Calculated properties

Task: estimate the DFT-HSE06 result for triclinic C₁₁H₁₆Cl₂CuN₄ (P-1).
Answer: maximum absolute local magnetic moment on Cu (atomic-sphere integration) 0.69 μ_B

Task: estimate the DFT-HSE06 result for monoclinic AgZn(SO₄)₂ (C2/m).
Answer: maximum absolute local magnetic moment on Ag (atomic-sphere integration) 0.55 μ_B

Task: estimate the DFT-HSE06 result for monoclinic MnBrCl₂ (C2/m).
Answer: maximum absolute local magnetic moment on Mn (atomic-sphere integration) 3.76 μ_B

Q: What does DFT-HSE06 give for tetragonal Sr₂MnTiO₆ (P4/mmm)?
A: The maximum absolute local magnetic moment on Mn (atomic-sphere integration) is 2.57 μ_B.